Simulation summary

| Crystal | System | Functional | Remark | Result |
|---|---|---|---|---|
| HfSiO4 with an amorphous structure | reaction Si-O + H2 → Si-H + H-O of one molecule with one Si-O bond, at one 1.6 Å bond picked for a low product, with the attacked Si bonded to 4 O, and the leaving O to 2 Si at an angle of 130° to the bond, with the molecule beside it, before it reacts | r²SCAN+rVV10 | a learned potential made the glass | Bader charge of the attacked Si 3.25 e; Bader charge of the leaving O -1.63 e; Bader charge of the molecule's attacking H 0.00 e; Bader charge of the transferred H 0.01 e |
| hydrogenated amorphous silicon nitride (a-SiN:H, 20 at.% H, Si44N62H26 supercell) | reaction Si-N + H2 → Si-H + H-N of one molecule with one Si-N bond, TS, one representative scissile bond (originally 1.71 Å), attacked Si centre bound to 4 N, leaving-group N bound to 3 Si at 111° and 131° to the scissile bond | r²SCAN+rVV10 | the glass is a bond-switching model; other bonds change too; the highest of 2 saddles; the attacked bond doesn't fully break | Bader charge of the attacked Si 3.07 e; Bader charge of the leaving N -2.14 e; Bader charge of the molecule's attacking H -0.61 e; Bader charge of the transferred H 0.40 e |
| amorphous Hf2Si2O5N2 | reaction Si-N + NH3 → Si-NH2 + H-N of one molecule with one Si-N bond, at one 1.69 Å bond picked as typical, with the attacked Si bonded to 2 O and 2 N, and the leaving N to 3 Si at angles of 120° and 151° to the bond, with the molecule beside it, before it reacts | r²SCAN+rVV10 | a learned potential made the glass; other bonds change too | Bader charge of the attacked Si 3.16 e; Bader charge of the leaving N -2.33 e; Bader charge of the molecule's N -1.30 e; Bader charge of the transferred H 0.43 e |
| a-Si:H with 10 at.% H (H12Si108 model) | reaction Si-Si + HF → Si-F + H-Si of one molecule with one Si-Si bond, at one 2.37 Å bond picked as typical, with the attacked Si bonded to 4 Si, and the leaving Si to 4 Si at angles of 90°, 96° and 116° to the bond, before the molecule comes | r²SCAN+rVV10 | a learned potential made the glass | Bader charge of the attacked Si 0.00 e; Bader charge of the leaving Si 0.03 e |
| Si-rich hydrogenated amorphous silicon nitride (a-SiN:H, 13 at.% H, Si52N56H16 supercell) | reaction Si-H + HF → Si-F + H2 of one molecule with one Si-H bond, at one 1.49 Å bond picked for a low product, with the attacked Si bonded to 1 H and 3 N, and the leaving H to 1 Si, in the product | r²SCAN+rVV10 | the glass is a bond-switching model | Bader charge of the attacked Si 3.14 e; Bader charge of the molecule's F -0.87 e |
| porous organosilicate glass (SiCOH) with two methyl groups to three Si (modelled as Si27C18O45H54) | reaction Si-CH3 + H2O → Si-OH + CH4 of one molecule with one Si-CH3 bond, at one 1.84 Å bond picked for a low transition state, with the attacked Si bonded to 3 O and 1 C, and the leaving C to 3 H and 1 Si at angles of 110°, 111° and 111° to the bond, with the molecule beside it, before it reacts | r²SCAN+rVV10 | the glass is a bond-switching model | Bader charge of the attacked Si 3.16 e; Bader charge of the leaving C -0.81 e; Bader charge of the molecule's O -1.24 e; Bader charge of the transferred H 0.62 e |
| densified amorphous SiO2 | reaction Si-O + HF → Si-F + H-O of one molecule with one Si-O bond, at one 1.63 Å bond picked as typical, with the attacked Si bonded to 4 O, and the leaving O to 2 Si at an angle of 131° to the bond, at the transition state | r²SCAN+rVV10 | the glass is a bond-switching model; the highest of 2 saddles | Bader charge of the attacked Si 3.27 e; Bader charge of the leaving O -1.57 e; Bader charge of the molecule's F -0.81 e; Bader charge of the transferred H 0.70 e |
| hydrogenated amorphous silicon carbide (a-SiC:H, 42 at.% H, Si40C44H60 cell) | reaction Si-CH3 + HCl → Si-Cl + CH4 of one molecule with one Si-CH3 bond, at one 1.87 Å bond picked for a low transition state, with the attacked Si bonded to 1 H and 3 C, and the leaving C to 3 H and 1 Si at angles of 107°, 112° and 114° to the bond, in the product | r²SCAN+rVV10 | the glass is a bond-switching model | Bader charge of the attacked Si 2.72 e; Bader charge of the molecule's Cl -0.78 e |
| phosphosilicate glass with one P to eight Si (modelled as Si32P4O74) | reaction Si-O + HBr → Si-Br + H-O of one molecule with one Si-O bond, at one 1.61 Å bond picked as typical, with the attacked Si bonded to 4 O, and the leaving O to 2 Si at an angle of 162° to the bond, in the product | r²SCAN+rVV10 | the glass is a bond-switching model; the attacked bond doesn't fully break | Bader charge of the attacked Si 3.17 e; Bader charge of the leaving O -1.53 e; Bader charge of the molecule's Br -0.68 e; Bader charge of the transferred H 0.69 e |
| a-SiCN:H with 39 at.% H (modeled as Si36N22C28H54) | reaction Si-H + HCl → Si-Cl + H2 of one molecule with one Si-H bond, at one 1.5 Å bond picked for a low transition state, with the attacked Si bonded to 1 H, 2 N and 1 C, and the leaving H to 1 Si, in the product | r²SCAN+rVV10 | the glass is a bond-switching model | Bader charge of the attacked Si 2.97 e; Bader charge of the molecule's Cl -0.79 e |
| carbon-doped oxide (SiCOH) with one CH3 for every three Si (amorphous Si30C10O55H30 model) | reaction Si-CH3 + H2 → Si-H + CH4 of one molecule with one Si-CH3 bond, in the cleavage product of one 1.84 Å bond selected for a low-lying TS, attacked Si originally coordinated to 3 O and 1 C, departing C to 3 H and 1 Si at 109°, 110° and 115° relative to that bond | r²SCAN+rVV10 | the glass is a bond-switching model | Bader charge of the attacked Si 3.12 e; Bader charge of the molecule's attacking H -0.66 e |
| organosilicate glass (SiCOH) with CH2 as a quarter of its bridges (modelled as Si32C16O48H32) | reaction Si-C + H2 → Si-H + H-C of one molecule with one Si-C bond, at one 1.86 Å bond picked as typical, with the attacked Si bonded to 2 O and 2 C, and the leaving C to 2 H and 2 Si at angles of 107°, 110° and 115° to the bond, at the transition state | r²SCAN+rVV10 | the glass is a bond-switching model; other bonds change too | Bader charge of the attacked Si 3.06 e; Bader charge of the leaving C -1.11 e; Bader charge of the molecule's attacking H -0.53 e; Bader charge of the transferred H 0.10 e |